Within PET-OMat-S (machine-learned potential), Mg3ScTe4 in Cmmm (remark: without LO-TO splitting) is found to have a highest Γ-point phonon frequency of 254 cm-1.